In the lab, AlP (zinc blende, F-43m) shows a band gap of 2.43 eV (298 K). Calculations on AlP (aluminium phosphide) (P4₂/mnm, No. 136) with SCAN+rVV10 yield a calculated band-gap energy of 2.13 eV.
With GGA-PBEsol, we obtain for Eu2Ag2Al (Immm) a B0 of 54 GPa.
With GGA-PBEsol, we obtain for C54 titanium disilicide (Fddd, No. 70) (+2.4% uniaxial strain along [100]) a DOS within ~0.2 eV of EF of 0.361 states/eV per atom, a strain energy of 7.361 meV atom⁻¹ and a uniaxial stress (tension positive) of 6.823 GPa.
Calculations on ZnMoO₄ (zinc molybdate) (P2/c, No. 13) with r²SCAN yield a lowest zone-centre optic mode frequency (negative when imaginary) of 90.64 1/cm.
With r²SCAN, we obtain for RuCuAl (I4mm) an in-plane ρ0 × λ (⊥ c) of 6.443 10⁻¹⁶ Ω m² and a bulk resistivity × MFP, c direction of 13.34 10⁻¹⁶ Ω m².
Calculations on Na₂AcScSe₄ (P2/m, No. 10) with r²SCAN+SOC (remark: doubtful: it includes the strain energy of another functional's geometry) yield a formation energy from the elements of -1.87 eV/atom.
With GGA-PBEsol, we obtain for Cs₂MnI₅Br (I4mm, No. 107) a shear sound speed (polycrystalline) of 1.073 km/s and an elastic-constant Debye temperature TD of 105.8 K.
Experiment gives unstrained PbS (Fm-3m) a band gap of 0.41 eV (direct). With r²SCAN+rVV10, we obtain for galena (PbS) (Fm-3m) (+3% shear strain between [110] and [001]) a calculated band-gap energy of 0.37 eV.
Calculations on CdMg₄O₅ (I4̄m2, No. 119) with MACE-MPA-0 (machine-learned potential) (remark: without LO-TO splitting) yield a highest phonon wavenumber at q = 0 (without LO–TO splitting) of 578 1/cm.
With GGA-PBEsol, we obtain for Pb₂BiNbO₆ (C2/m, No. 12) a V/N of 14.8 Å³/atom.
Calculations on Ga2SeS (R3m) with HSE06+D3(BJ) yield a calculated band-gap energy of 2.07 eV.
With PBEsol+SOC, we obtain for Sr2MnO2Cl2 (I4/mmm) (-0.8% uniaxial strain along [001]) a magnetization M of 0.66 Bohr magnetons per atom.